Simulation summary

1. hexagonal Ta₂NbN₃ [No. 174], substitutional W impurity at the Nb site, substituted fraction x = 1/6: DFT-r2SCAN lattice constant a 5.210 Å, lattice constant c 2.911 Å, mean distance from the doped site to its 6 nearest neighbours 2.152 Å, change in volume per atom -0.317 %
2. WMo2S3Te3 [Cm]: r2SCAN+D3(BJ) lattice constant a 16.32 Å, lattice constant b 3.350 Å, lattice constant c 7.628 Å, density 7.405 g/cm³, mean distance to the nearest neighbour 2.515 Å, β of the conventional cell 113.2 °
3. orthorhombic CsRbS₂ [No. 44]: DFT-r2SCAN lattice constant a 5.093 Å, lattice constant b 7.240 Å, lattice constant c 8.791 Å, density 2.894 g/cm³, mean distance to the nearest neighbour 2.761 Å, mean distance from Rb to its 6 nearest neighbours 3.433 Å
4. orthorhombic Ca₂Ga₂O₅ [No. 46], substitutional Cd impurity at the Ga site (4-fold site), 12.5% Cd substitution: DFT-r2SCAN lattice constant a 14.83 Å, lattice constant b 5.590 Å, lattice constant c 5.348 Å, mean distance from the doped site to its 4 nearest neighbours 2.134 Å, change in volume per atom 1.976 %
5. tetragonal HoAu₂Si₂ [No. 139]: DFT-PBEsol lattice constant a 4.235 Å, lattice constant c 10.10 Å, density 11.28 g/cm³, mean distance to the nearest neighbour 2.567 Å, shortest distance between two atoms 2.287 Å [measured: a = 4.224, c = 10.12 Å (ThCr2Si2 type, X-ray powder diffraction)]
6. hexagonal lanthanum aluminum germanide [No. 194]: DFT-r2SCAN lattice constant a 4.286 Å, lattice constant c 17.86 Å
7. trigonal Mg₃Hg₂ZnTe₆ [No. 156], substitutional Se impurity at the Te site (next to 4 Hg), substituted fraction x = 1/18: DFT-r2SCAN lattice constant a 4.540 Å, lattice constant c 22.27 Å, mean distance from the doped site to its 4 nearest neighbours 2.697 Å, change in volume per atom -1.024 %
8. rhombohedral Hf₂GaN [No. 166], substitutional Ta impurity at the Hf site, substituted fraction x = 1/14: DFT-r2SCAN lattice constant a 3.192 Å, lattice constant c 20.73 Å, mean distance from the doped site to its 3 nearest neighbours 2.178 Å, change in volume per atom -0.788 %
9. orthorhombic H₂NiC₂N₄ [No. 58], substitutional Ga impurity at the Ni site, substituted fraction x = 1/4: DFT-r2SCAN lattice constant a 6.519 Å, lattice constant b 8.555 Å, lattice constant c 3.313 Å, mean distance from the doped site to its 6 nearest neighbours 2.055 Å, change in volume per atom 1.964 %
10. triclinic Pt₆Cu₅ [No. 1], substitutional Mn impurity at the Cu site (site 4 of 5), substituted fraction x = 1/15: DFT-r2SCAN lattice constant a 4.681 Å, lattice constant b 6.014 Å, lattice constant c 6.024 Å, mean distance from the doped site to its 12 nearest neighbours 2.700 Å, change in volume per atom 0.619 %
11. tetragonal BaPt₂Zn₄ [No. 136], substitutional Pd impurity at the Pt site, substituted fraction x = 1/8: DFT-r2SCAN lattice constant a 7.941 Å, lattice constant c 4.101 Å, mean distance from the doped site to its 6 nearest neighbours 2.641 Å, change in volume per atom -0.035 %
12. Hf2TaSe6 [R-3]: r2SCAN+D3(BJ) lattice constant a 6.318 Å, lattice constant c 18.64 Å, density 7.822 g/cm³, mean distance to the nearest neighbour 2.616 Å, mean distance from Hf to its 6 nearest neighbours 2.654 Å
13. BaMgCu2Si2 [P-3m1]: DFT-r2SCAN lattice constant a 4.191 Å, lattice constant c 7.705 Å
14. W2Mo2S7Te [Pm], I substituting for Te, 1 in 4: r2SCAN+D3(BJ) lattice constant a 5.540 Å, lattice constant b 3.215 Å, lattice constant c 12.74 Å, mean distance from the doped site to its 3 nearest neighbours 2.777 Å, change in volume per atom -0.160 %
15. tetragonal La₂Au₃ZnGa₄ [No. 115], substitutional Ge impurity at the Ga site (site 1 of 3), substituted fraction x = 1/16: DFT-r2SCAN lattice constant a 4.393 Å, lattice constant c 10.66 Å, mean distance from the doped site to its 4 nearest neighbours 2.612 Å, change in volume per atom 0.087 %
16. trigonal CoAl₆Ge₂ [No. 157]: DFT-r2SCAN lattice constant a 6.612 Å, lattice constant c 3.744 Å
17. tetragonal ScHf₄N₄ [No. 87]: DFT-r2SCAN lattice constant a 7.185 Å, lattice constant c 4.496 Å, density 11.66 g/cm³, mean distance to the nearest neighbour 2.185 Å, shortest distance between two atoms 2.172 Å
18. rhombohedral PbAt₂ [No. 166]: r2SCAN+rVV10 lattice constant a 4.618 Å, lattice constant c 43.73 Å, density 7.738 g/cm³, mean distance to the nearest neighbour 3.317 Å, mean spacing of the layers 7.287 Å
19. hexagonal Ba₅Ca [No. 189]: DFT-PBEsol lattice constant a 7.367 Å, lattice constant c 6.944 Å, density 3.698 g/cm³, mean distance to the nearest neighbour 4.224 Å, mean distance from Ba to its 12 nearest neighbours 4.255 Å
20. monoclinic NaLi₂H₃N₂ [No. 6], substitutional C impurity at the N site (4-fold site), substituted fraction x = 1/8: DFT-HSE06 lattice constant a 3.561 Å, lattice constant b 3.584 Å, lattice constant c 5.868 Å, mean distance from the doped site to its 2 nearest neighbours 1.107 Å, change in volume per atom 1.737 %
21. rhombohedral ZnInAsSe [No. 160], substitutional Ga impurity at the Zn site, substituted fraction x = 1/7: DFT-r2SCAN lattice constant a 4.219 Å, lattice constant c 20.37 Å, mean distance from the doped site to its 4 nearest neighbours 2.619 Å, change in volume per atom 1.308 %
22. tetragonal Y₃Ru₂Zn [No. 123]: DFT-r2SCAN lattice constant a 3.426 Å, lattice constant c 10.56 Å, density 7.156 g/cm³, mean distance to the nearest neighbour 2.951 Å, shortest distance between two atoms 2.906 Å
23. orthorhombic Ru₃B [No. 63]: DFT-r2SCAN lattice constant a 2.798 Å, lattice constant b 9.012 Å, lattice constant c 7.386 Å, density 11.20 g/cm³, mean distance to the nearest neighbour 2.157 Å, shortest distance between two atoms 2.155 Å
24. orthorhombic hafnium pentatelluride [No. 63], substitutional Ta impurity at the Hf site, substituted fraction x = 1/6: r2SCAN+rVV10 lattice constant a 3.951 Å, lattice constant b 14.65 Å, lattice constant c 13.76 Å, mean distance from the doped site to its 8 nearest neighbours 2.883 Å, change in volume per atom -1.087 %
25. rhombohedral La₃YO₆ [No. 148]: DFT-r2SCAN lattice constant a 10.14 Å, lattice constant c 11.79 Å
26. monoclinic Rb₂ThPbS₄ [No. 10]: DFT-r2SCAN lattice constant a 7.446 Å, lattice constant b 4.276 Å, lattice constant c 8.002 Å
27. orthorhombic perovskite scandium aluminate, substitutional Ti impurity at the Sc site, substituted fraction x = 1/8: DFT-r2SCAN lattice constant a 5.220 Å, lattice constant b 7.197 Å, lattice constant c 4.921 Å, mean distance from the doped site to its 8 nearest neighbours 2.241 Å, change in volume per atom -0.422 %
28. Sr2Bi2O5 [P21/m], Zn substituting for Bi (site 2 of 2), 1 in 8: DFT-HSE06 lattice constant a 7.495 Å, lattice constant b 6.126 Å, lattice constant c 7.681 Å, mean distance from the doped site to its 3 nearest neighbours 1.849 Å, change in volume per atom -1.234 %
29. tetragonal ScTi₂Al₄ [No. 139]: DFT-r2SCAN lattice constant a 6.734 Å, lattice constant c 5.382 Å
30. Ta2RhCo [Pmmm]: DFT-PBEsol lattice constant a 2.812 Å, lattice constant b 3.690 Å, lattice constant c 5.612 Å, density 14.93 g/cm³, mean distance to the nearest neighbour 2.700 Å, mean distance from Ta to its 12 nearest neighbours 2.744 Å
31. monoclinic Sc₄N₂Se₃ [No. 12], substitutional Ge impurity at the N site, substituted fraction x = 1/6: DFT-r2SCAN lattice constant a 12.75 Å, lattice constant b 3.682 Å, lattice constant c 9.477 Å, mean distance from the doped site to its 4 nearest neighbours 2.629 Å, change in volume per atom 4.920 %
32. trigonal LaCuCdAs₂ [No. 156]: DFT-r2SCAN lattice constant a 4.292 Å, lattice constant c 7.292 Å